Zr12In2BiAs in Fm-3, No. 202 by PET-MAD-S 1.6 (machine-learned potential) → lowest zone-centre optic mode frequency (negative when imaginary) 86.39 1/cm
ZnSnS2 in Pmmm, No. 47 by PET-OMat-S (machine-learned potential) → lowest zone-centre optic mode frequency (negative when imaginary) -147.4 1/cm
Zn3InAlSe6 in R3, No. 146 by MACE-MPA-0 (machine-learned potential) → lowest zone-centre optic mode frequency (negative when imaginary) 52.43 1/cm
Co7Au in Fm-3m, No. 225 by SevenNet-0 (machine-learned potential) → lowest zone-centre optic mode frequency (negative when imaginary) 65.49 1/cm